LuSH (No. 129) was studied in r2SCAN meta-GGA, where its unit-cell edge length a equals 3.636 angstrom and its c lattice constant equals 6.505 angstrom.
Within r2SCAN+rVV10, Sb8Te5S7 (No. 6) is found to have a hole effective mass mh* harmonically averaged over directions of 0.439 m0.